First-principles data

| Crystal | Symmetry | Case | Method | Remark | Result |
|---|---|---|---|---|---|
| orthorhombic Ba₂TiPbO₆ | Amm2, No. 38 | ε_[100] = -1.5%, uniaxial | r2SCAN+rVV10 | - | calculated direct gap E_g,dir 1.871 eV |
| Ge2HfSnO6 | I4mm | at 6 GPa | GLLB-SC | - | calculated band gap 3.2 eV |
| monoclinic YInGa₄Al₂N₈ | Pm, No. 6 | uniaxial [100] strain of +2.4%, laterally clamped | GLLB-SC | - | harmonic mean of the directional hole effective masses 0.923 m_0 |
| NiAs-type nickel(II) telluride | - | (0001) in-plane biaxial strain of -0.5% | PW91 | doubtful | mean magnitude of the group velocity on the Fermi surface 4.773 10⁵ m/s |
| TbIrSi2 | Immm | - | DFT (PBE) | - | mean atomic volume 18 Å3/atom |
| ThInTe | P4/nmm | - | r2SCAN meta-GGA | - | B_0 71 GPa |
| ordered HfSe₁.₅S₀.₅ | - | ultrathin sheet, uniaxial strain ε_xx = -0.8%, x ∥ shortest lattice vector | revTPSS | - | harmonic mean of the directional hole effective masses 0.179 m_0 |
| orthorhombic Sb₃O₇F | Cmmm, No. 65 | - | PET-OMat-S (machine-learned potential) | - | mean atomic volume 12 Å3/atom |